Simulation summary

compound	case	method	remark	C_Q (e²qQ/h) of ⁶⁷Zn [MHz]
amorphous ternary oxide containing gallium and zinc in a mole ratio of 1 to 5	Zn atom (bonded to 4 O at 1.95 to 2.03 Å), undefected host, quenched structure no. 5	LAK on r2SCAN geometries	such values missed their lab check; a learned potential made the glass	32.4